Formula, Case, Functional, Remark, d(Si–Br) between the attacked atom and the Br from the molecule [Å]
amorphous organosilicate dielectric (SiCOH) containing one -CH3 group per silicon atom (simulated as Si₂₂C₂₂O₃₃H₆₆), "reaction Si-CH3 + HBr → Si-Br + CH4 of one molecule with one Si-CH3 bond, product configuration for a single 1.84 Å bond chosen for a low saddle-point energy, initial neighbours 3 O and 1 C for the attacked Si, 3 H and 1 Si for the leaving C, angles to the bond at the latter 111°, 111° and 112°", r²SCAN+rVV10, the glass is a bond-switching model, 2.21